Calculated properties

Within r2SCAN, N on O's site in amorphous InGaZnO4 of low density (4.75 g/cm³) (at an O site originally bonded to Ga at 1.83 Å, Ga at 1.85 Å, Zn at 1.90 Å, Fermi level at the conduction band minimum, against ½N2 and ½O2) (remark: a learned potential made the glass; not checked against measurements, and a related check on crystals missed; one site in one model; includes a lasting rearrangement of the glass) is found to have a formation energy in charge state +1 of 5.91 eV. a missing oxygen atom near the interface of o-Hf₀.₅Zr₀.₅O₂(100) on a-Al₂O₃ (0.0 Å into the amorphous Al2O3 from interface 1, at a site bonded to 2 Al + 1 Hf + 1 Zr, Fermi level at the VBM of orthorhombic Hf0.5Zr0.5O2, against O2 molecules) was studied in r2SCAN (remark: one site in one model; not checked against measurements), where its defect formation energy in charge state +1 equals 2.84 eV, its defect formation energy in charge state 0 equals 6.58 eV and its defect formation energy in charge state -1 equals 11.07 eV. Within optB88-vdW//rev-vdW-DF2, atomic Si on Rh(211) (remark: the same calculation in rev-vdW-DF2 missed its lab check) is found to have a ΔE_form (ref. SiH₄(g) and H₂(g)) of -2.29 eV. O-site F in amorphous In-Ga mixed oxide ([In]:[Ga] = 1:1) (at an O site originally bonded to Ga at 1.85 Å, Ga at 1.88 Å, Ga at 2.04 Å, Fermi level at the conduction band minimum, against ½F2 and ½O2) was studied in r2SCAN (remark: a learned potential made the glass; not checked against measurements; one site in one model; includes a lasting rearrangement of the glass), where its formation energy in charge state +1 equals -0.92 eV.